First-principles data

With HSE06, we obtain for K2CaSi4 (Pmmn) an atomic volume of 29.0 Å^3/atom.